{"formula": "bare, unpassivated (001) surface of the monoclinic polymorph of HfO2", "case": "C atom (in C6H15O3Si; bonded to 3 H and C; one of 3 alike) of reacted Si(OEt)4 (split into C6H15O3Si (on Hf and O) and C2H5O (on Hf)), coverage 0.95 per nm²", "xc": "PBEsol ΔSCF on r2SCAN+rVV10 geometries", "remark": "not checked against measurements; the surface is metastable, as it has a lower form; other products may be lower", "core-level C 1s binding-energy shift relative to C bonded to 3 H and C in gaseous Si(OEt)4 [eV]": 0.59}
{"formula": "am-SiO2 with a surface OH concentration of 4.1 per nm²", "case": "C atom (in a molecule with no bond to the surface; bonded to 3 H and C; one of 4 alike) of intact adsorbed SiH3(NiPr2), coverage 0.69 per nm²", "xc": "HSE06 ΔSCF on r2SCAN+rVV10 geometries", "remark": "not checked against measurements; one small patch, and a learned potential made the glass; the surface is metastable, as it has a lower form; at best metastable, as a reacted form is lower", "C 1s binding energy shift relative to C bonded to 3 H and C in gas-phase SiH3(NiPr2) [eV]": 0.09}